Calculated properties

When RuVO3 (R3c) is calculated with GGA-PBE, the volume is 10.1 Å³ per atom.
When ScLuAlInO6 (R3) is calculated with SevenNet-0 (machine-learned potential), the volume is 12.8 Å³ per atom.